First-principles data

[PET-OMat-S+D3(BJ) (machine-learned potential)] rhombohedral Th2S2SeH2 in R-3m, #166: stiffness matrix element C44 = 15.01 GPa, Poisson's ratio (Voigt–Reuss–Hill average) = 0.257